First-principles data

- K2HF [R-3m]: SevenNet-0 (machine-learned potential) compression modulus 28 GPa
- Sn2Ge3C [P3m1], N substituting for C, 1 in 4: r²SCAN substitution energy -0.69 eV
- Ga₂In₃P₂As₃ [C2]: SG4 (remark: doubtful: the gap is so narrow that the bands may be crossed or inverted) calculated Eg 0.14 eV
- ordered In₀.₇₅Al₀.₂₅As [Pm], As_Al× (site 2 of 2), 32-atom host supercell, chemical potentials taken from the elemental phases: r²SCAN (remark: doubtful: it includes the strain energy of another functional's geometry) energy of formation 2.34 eV